Formula & System & Theory & Remark & Harmonic wavenumber [cm-1] \\
\hline
amorphous SiO2 with 4.1 OH per nm² & band of the antisymmetric C-H stretch of CH2 bonded to C and N (the lower in wavenumber of 2 such; one mode per cell) at the reacting site before the step (O)2Hf(NEtMe)2* + H2O → (O)2Hf(NEtMe)(OH)* + HNEtMe (earlier: Hf(NEtMe)4 binds at O-H and loses NEtMe as HNEtMe, then the grafted group loses NEtMe as HNEtMe to another O-H), 1.5 nm² cell & GGA-PBEsol & such values missed their lab check in r2SCAN+rVV10; one small patch, and a learned potential made the glass & 2873 \\